First-principles data

When BaSrMg2Si2 in P4mm, tetragonal is calculated with DFT (r2SCAN), the linear strain along a (%) per 1% increase in volume is 0.27 and the percent change in lattice parameter c per 1% change in volume is 0.46.
When Sc2Ti2O7 in C2/m is calculated with DFT (r2SCAN), the linear strain along a (%) per 1% increase in volume is 0.15, the percentage b-axis strain at 1% volumetric strain is 0.54 and the percent change in lattice parameter c per 1% change in volume is 0.35.
When AsO2 in Pnma, orthorhombic is calculated with r²SCAN+rVV10, the linear strain along a (%) per 1% increase in volume is 0.64, the percentage b-axis strain at 1% volumetric strain is 0.03 and the percent change in lattice parameter c per 1% change in volume is 0.32.
We ran DFT (r2SCAN) on Co6Al5Si in Cmmm, orthorhombic and found that its linear strain along a (%) per 1% increase in volume is 0.35, its percentage b-axis strain at 1% volumetric strain is 0.35 and its percent change in lattice parameter c per 1% change in volume is 0.30.
We ran DFT (r2SCAN) on AgInW2O8 in P2/c, monoclinic and found that its linear strain along a (%) per 1% increase in volume is 0.35, its percentage b-axis strain at 1% volumetric strain is 0.45 and its percent change in lattice parameter c per 1% change in volume is 0.20.
We ran r²SCAN+rVV10 on δ-GaSe in P63mc and found that its linear strain along a (%) per 1% increase in volume is 0.14 and its percent change in lattice parameter c per 1% change in volume is 0.71.
We ran DFT (r2SCAN) on YMgAl in P-62m and found that its linear strain along a (%) per 1% increase in volume is 0.35 and its percent change in lattice parameter c per 1% change in volume is 0.31.
We ran DFT (r2SCAN) on BaZrO3 in I4/mcm, tetragonal and found that its linear strain along a (%) per 1% increase in volume is 0.35 and its percent change in lattice parameter c per 1% change in volume is 0.30.
When Sc2GeO5 in C2/c, monoclinic is calculated with DFT (r2SCAN), the linear strain along a (%) per 1% increase in volume is 0.13, the percentage b-axis strain at 1% volumetric strain is 0.38 and the percent change in lattice parameter c per 1% change in volume is 0.41.
When MgB2O4 in C2/c, monoclinic is calculated with DFT (r2SCAN), the linear strain along a (%) per 1% increase in volume is 0.34, the percentage b-axis strain at 1% volumetric strain is 0.45 and the percent change in lattice parameter c per 1% change in volume is 0.13.
We ran DFT (r2SCAN) on TiS in P-6m2 and found that its linear strain along a (%) per 1% increase in volume is 0.38 and its percent change in lattice parameter c per 1% change in volume is 0.23.
When Zr3N4 in Pnma is calculated with DFT (r2SCAN), the linear strain along a (%) per 1% increase in volume is 0.60, the percentage b-axis strain at 1% volumetric strain is 0.21 and the percent change in lattice parameter c per 1% change in volume is 0.19.